Within PW91, Hf2TiN2 (P2/m) is found to have an average DOS within approximately ±0.4 eV of the Fermi level of 0.445 states/eV per atom.
RuIr3Si8 (Cmmm) was studied in PET-OMAD-S (machine-learned potential), where its mean atomic volume equals 15.1 A^3/atom.